Simulation summary

At the r2SCAN level, Y2Sc4P2As3Sb (space group Cm) shows a heat of formation of -1.6 eV per atom. According to rVV10, SnPtS2Te2 (space group P3m1) (remark: doubtful: it relaxed to a cell whose proportions differ from the given one's by over 8%) has a heat of formation of -0.4 eV per atom.